Simulation summary

| Crystal | Symmetry | Functional | Theoretical density [g cm⁻³] | Decomposition energy (negative if stable) [meV/atom] | Atomisation energy per atom [eV/atom] |
|---|---|---|---|---|---|
| TiZnLa2O6 | R-3, No. 148 | r2SCAN | 6.59 | 10 | 6.36 |